- interstitial H in amorphous In-Ga-Zn oxide (In:Ga:Zn = 2:3:1), mean over 4 sites with 3 In around the hydroxyl's O, Fermi level at the conduction band minimum, against ½H2: HSE06 (remark: a learned potential made the glass; not checked against measurements) energy required to form the defect in charge state +1 -0.51 eV
- W-O bond-breaking step in wet etching of WO3 (modeled by the WO2(OH)-OWO2OH cluster) by liquid water, microsolvated by 3 additional waters, hydrolysis in pure water: ωB97M-V/SMD//B3LYP-D4 (remark: this method missed its lab check; the change with temperature is unreliable; the metal has fewer neighbors than in many solids, so may react far more easily than its film; the metal may hold too few waters; ωB97M-V's barriers on metals are below measured ones; forms with a further bridge, which can be much lower, were left out) Gibbs free energy of activation ΔG‡ at 80 °C for the greatest climb from the reactants or any previously reached minimum 36.9 kJ mol⁻¹, per-bond log10 TST rate (rate in s⁻¹) in water alone at T = 80 °C 7.4, Gibbs free energy of activation ΔG‡ at 160 °C for the greatest climb from the reactants or any previously reached minimum 39.6 kJ mol⁻¹, per-bond log10 TST rate (rate in s⁻¹) in water alone at T = 160 °C 8.2